First-principles data

Crystal & Space group & Method & r2SCAN electronic specific heat coefficient γ, including any spin-orbit correction [mJ/(mol K²)] & Anisotropic Eliashberg T_c (r2SCAN, with any spin-orbit correction) [K] & λ_ep & r2SCAN-based isotropic Migdal–Eliashberg critical temperature corrected for spin-orbit interaction where applicable [K] & Intrinsic London penetration depth from r²SCAN, with any correction for spin-orbit coupling [nm] & ξ_0 (clean limit, r2SCAN + any SOC correction) [nm] \\
\hline
Ta3B4 & No. 71 & Eliashberg theory (on r2SCAN's linear response, with PBEsol's spin-orbit correction) & 5.69 & 0.5 & 0.39 & 0.4 & 40 & 1610 \\